DFT results

Within transition-state theory on rev-vdW-DF2//r2SCAN+rVV10 (no better than guessing on published processes), the initial uptake of bis(ethylcyclopentadienyl)ruthenium after the inhibitor (dimethylamino)trimethylsilane (100 Pa; a full layer wherever it stays) on bare Mo(110) versus methylated amorphous SiO$_2$ (a model of SiOCH), with 2.8 Si-CH$_3$ and 1.4 OH per nm² (precursor at 10 Pa) (remark: this method missed its lab check on sticking probabilities; first steps on ideal surfaces, not a film's selectivity; one patch of a glass that a learned potential made; the slab may have a lower form; this approach missed its lab check on selectivity; uptake on Mo(110) may be too high) is found to have a log10 of the uptake rate on Mo(110) over that on SiOCH (150 °C) of 16.8, a log10 of the uptake rate on Mo(110) over that on SiOCH (250 °C) of 12.5 and a log10 of the uptake rate on Mo(110) over that on SiOCH (350 °C) of 9.8.